Calculated properties

| crystal | symmetry | system | functional | result |
|---|---|---|---|---|
| AgHf4N3 | R-3m | temperature: 300, mass of: N, mass: 56.0 | Boltzmann equation in the hybrid HSE06, with N's mass set to 56 | mean frequency-normalised phonon broadening at room temperature from HSE06 Boltzmann transport with one element's atomic mass artificially changed 1.80 %; coherence fraction κ_C/κ_L at room temperature (HSE06 phonon BTE, one element's mass changed) 2.25 %; four-phonon scattering fraction for heat-carrying phonons at room temperature (BTE, HSE06, one element's mass changed) 12.7 %; 50% heat accumulation mean free path Λ_50 at room temperature from the Boltzmann transport equation (HSE06, mass substitution on one element) 15.1 nm |
| InGa2Te3 | C2/m | - | DFT-r2SCAN | electronic dielectric permittivity ε_el (r2SCAN meta-GGA) 12.34 |
| LaGaTeO6 | P-31c | - | DFT-r2SCAN | largest principal value of the r2SCAN BTE lattice thermal conductivity tensor at room temperature 7.51 W m⁻¹ K⁻¹ |
| Zn3AlO4 | I-42m | - | phonons alone in r2SCAN, at 300 K | electron MFP at room temperature (r²SCAN, incl. SOC correction if any) 8.2 nm; electron-phonon resistivity ρ_e-ph at room temperature 32.65 μΩ cm |